With r2SCAN, we obtain for NbZr2N3 (#160) a formation energy of -1.7 eV per atom. Calculations on W3In (Cmcm) with r2SCAN yield a formation energy of 0.0 eV per atom. Calculations on Au2CoTe5 (#2) with r²SCAN+rVV10 yield a formation energy of -0.1 eV per atom. With r2SCAN, we obtain for CuCa2Se3 (#62) a formation energy of -1.5 eV per atom. With r2SCAN, we obtain for SnAu2Rb2 (#43) a formation energy of -0.4 eV per atom. Calculations on Sn4Fe3V3 (#160) with r2SCAN yield a formation energy of 0.0 eV per atom. With r2SCAN, we obtain for VGaCd2Cs4Se8 (#5) a formation energy of -1.1 eV per atom. With r2SCAN, we obtain for MgCaSi (#216) a formation energy of -0.4 eV per atom. With r²SCAN+rVV10, we obtain for Bi2Sn5Ag3 (#164) a formation energy of 0.0 eV per atom. With r2SCAN, we obtain for AlW3 (#223) a formation energy of -0.1 eV per atom. Calculations on BaCrRuH6 (P43) with r2SCAN yield a formation energy of -0.3 eV per atom. Calculations on TlAuSr2 (#225) with r2SCAN yield a formation energy of -0.6 eV per atom. Calculations on Fe4NaN4 (#1) with r2SCAN yield a formation energy of -0.2 eV per atom. With r2SCAN, we obtain for Ti2GaSiN5 (#15) a formation energy of -1.3 eV per atom. Calculations on Al4GeC2 (#166) with r2SCAN yield a formation energy of 0.1 eV per atom. Calculations on TiU2C2 (#12) with r2SCAN yield a formation energy of -0.4 eV per atom. Calculations on MnSr2OS3 (#4) with r2SCAN yield a formation energy of -2.0 eV per atom. Calculations on RuAu2O5 (#51) with r2SCAN yield a formation energy of -0.5 eV per atom. With r²SCAN+U, we obtain for CrScF5 (#11) a formation energy of -3.6 eV per atom. Calculations on Ag2OF (#55) with r2SCAN yield a formation energy of -0.7 eV per atom. Calculations on HfBaTe2 (#59) with r2SCAN yield a formation energy of -1.4 eV per atom. Calculations on Na4Ni2O3 (Pmm2) with r2SCAN yield a formation energy of -0.9 eV per atom. Calculations on delafossite GaCuO2 (#166) with r²SCAN+rVV10 yield a formation energy of -1.6 eV per atom. Calculations on Ga2YLaO6 (#5) with r2SCAN yield a formation energy of -3.0 eV per atom. With r²SCAN+rVV10, we obtain for Al2Te2S (Cc) a formation energy of -0.7 eV per atom. With r2SCAN, we obtain for Ta3Mg5N8 (#166) a formation energy of -1.3 eV per atom. Calculations on cubic perovskite NbAgO3 with r2SCAN yield a formation energy of -2.0 eV per atom. With r2SCAN, we obtain for CaNiSnN2 (P21/m) a formation energy of -0.4 eV per atom. With r2SCAN, we obtain for TiSi3 (#63) a formation energy of -0.3 eV per atom. Calculations on Ru3YP4 (#14) with r²SCAN+rVV10 yield a formation energy of -0.9 eV per atom. With PBEsol, we obtain for GaCuPd5CoS2 (#21) a formation energy of -0.3 eV per atom. Calculations on VSbF8 (#2) with r²SCAN+rVV10 yield a formation energy of -2.8 eV per atom.